Calculated properties

1. MgSe/CdSe$_{0.875}$S$_{0.125}$ interface, coherently strained to (110)-oriented MgSe: HSE06 with spin–orbit coupling barrier height for electrons going from the first layer to the second layer -1.20 eV, barrier height for holes going from the first layer to the second layer -0.917 eV, computed band gap of the first layer 3.52 eV, computed band gap of the second layer 1.40 eV
2. PbTi0.25Sn0.75O3/BaTi0.5Hf0.5O3 interface, coherently strained to (001)-oriented BaTi0.5Hf0.5O3: a dielectric-dependent hybrid with spin–orbit coupling (remark: this method failed a lab check: barrier for electrons) barrier height for electrons going from the first layer to the second layer 0.127 eV
3. Ga$_{0.5}$In$_{0.5}$As/In$_{0.3125}$Al$_{0.25}$Ga$_{0.4375}$As interface, coherently strained to (001)-oriented InP: HSE06 with spin–orbit coupling barrier height for electrons going from the first layer to the second layer 0.301 eV, barrier height for holes going from the first layer to the second layer 0.0613 eV, computed band gap of the first layer 0.652 eV, computed band gap of the second layer 1.01 eV
4. Ga$_{0.9375}$In$_{0.0625}$N/Ga$_{0.4375}$Al$_{0.5625}$N interface, coherently strained to (0001)-oriented GaN: HSE06 with spin–orbit coupling barrier height for electrons going from the first layer to the second layer 0.826 eV, computed band gap of the first layer 2.96 eV, computed band gap of the second layer 4.22 eV
5. Mg0.3125Zn0.6875O/Mg0.25Cd0.125Zn0.625O on GaN(0001): HSE06 with spin–orbit coupling barrier height for electrons going from the first layer to the second layer -0.435 eV, computed band gap of the first layer 3.14 eV, computed band gap of the second layer 2.66 eV
6. GaAs/Al0.8125Ga0.1875As on GaAs0.4375P0.5625(001): HSE06 with spin–orbit coupling barrier height for electrons going from the first layer to the second layer -0.145 eV, barrier height for holes going from the first layer to the second layer 0.501 eV, computed band gap of the first layer 1.42 eV, computed band gap of the second layer 1.77 eV
7. AlP$_{0.25}$As$_{0.75}$/Cd$_{0.8125}$Zn$_{0.1875}$S interface, coherently strained to (110)-oriented GaAs: HSE06 with spin–orbit coupling (remark: this method failed a lab check: barrier for electrons) barrier height for electrons going from the first layer to the second layer -0.661 eV
8. In0.5Ga0.5As/GaAs0.5625Sb0.4375 on InP(001): HSE06 with spin–orbit coupling barrier height for electrons going from the first layer to the second layer 0.383 eV, barrier height for holes going from the first layer to the second layer -0.344 eV, computed band gap of the first layer 0.652 eV, computed band gap of the second layer 0.690 eV